Computed values

crystal & symmetry & case & functional & remark & substitution energy [eV] \\
\hline
intermetallic CaPt4Al6 & P-6m2 & Al-site Hg (5-fold site), 1 out of 18 & TM & doubtful: it includes the strain energy of another functional's geometry & 1.7 \\